Formula	Symmetry	Method	Result
trigonal Ba6Tc3O14	P3	r2SCAN	computed min. direct gap 0.24 eV
NaBS2O8	P2/c	HSE06	computed min. direct gap 8.24 eV; computed SOC-corrected band gap 8.24 eV
rhombohedral BaSn2P2	R-3m	HSE06	computed min. direct gap 0.19 eV; computed SOC-corrected band gap 0.15 eV; computed direct band gap with SOC 0.15 eV
orthorhombic Na4Au2BiSb	Amm2	HSE06	computed min. direct gap 0.70 eV; computed SOC-corrected band gap 0.44 eV; computed direct band gap with SOC 0.47 eV